Simulation summary

SnCoSc (P63/mmc) / r2SCAN / mean atomic volume 17.8 Å³/atom
wolframite-type WMgO4 (P2/c) / the Bethe-Salpeter equation (on r2SCAN's bands) / BSE-calculated electron–hole binding energy of the lowest-lying spin-singlet exciton 1.190 eV / energy separation from S1 to the first bright excitonic state 136 meV / energy spacing from the lowest singlet exciton (S1) to the first nondark one 136 meV / total oscillator strength per unit volume of the lowest-energy bright exciton 1.34 per nm³ / oscillator strength of the first bright exciton along its strongest polarization direction 4.0 per nm³ / exciton singlet–triplet splitting 280.9 meV